First-principles data

compound  system  method  remark  result
methylated a-SiO2 (SiOCH model) with 2.8 Si-CH3 and 1.4 OH per nm²  reaction C4H10O3P* + H* → BuPO3H2 at a full inhibitor layer of butylphosphonic acid (bound by BuPO3H2 + OH* → PC4H10O3* + H2O; 0.7 per nm²), surface cell area 1.45 nm²  r2SCAN+rVV10  one patch of a glass that a learned potential made; the saddle may be that of another motion; the slab may have a lower form  H-O distance at the transition state (a bond that the reaction forms) 2.47 Å; O-Si distance at the transition state (a bond that the reaction forms) 3.71 Å; O-H distance at the transition state (a bond that the reaction breaks) 0.96 Å; O-Si distance at the transition state (a bond that the reaction breaks) 1.94 Å; lower bound on the transition state's imaginary frequency 109 cm-1; zero-point correction to the activation barrier -0.02 eV
a-Al2O3 with an OH site density of 7.2 sites/nm²  reaction CH3O3S* + H2 → MeSO3H + H* at a full inhibitor layer of methanesulfonic acid (bound by MeSO3H + OH* → CH3SO3* + H2O; 3.6 per nm²), surface cell area 1.11 nm²  r2SCAN+rVV10  one patch of a glass that a learned potential made; the reference surface relaxed to a lower form; the slab has a lower form  H-O distance at the transition state (a bond that the reaction forms) 1.19 Å; H-Al distance at the transition state (a bond that the reaction forms) 1.70 Å; H-H distance at the transition state (a bond that the reaction breaks) 0.99 Å; O-Al distance at the transition state (a bond that the reaction breaks) 2.56 Å; lower bound on the transition state's imaginary frequency 257 cm-1; zero-point correction to the transition-state energy (relative to the separated reactants) 0.11 eV
a-HfO2 with an OH site density of 6.7 sites/nm²  reaction FC6H4NH2 → FC6H4NH2* (which only swaps a proton with the surface), surface cell area 1.19 nm²  r2SCAN+rVV10  one patch of a glass that a learned potential made; the saddle may be that of another motion  H-O distance at the transition state (a bond that the reaction forms) 0.97 Å; N-Hf distance at the transition state (a bond that the reaction forms) 2.24 Å; N-H distance at the transition state (a bond that the reaction breaks) 2.55 Å; lower bound on the transition state's imaginary frequency 407 cm-1; zero-point correction to the transition-state energy (relative to the separated reactants) 0.01 eV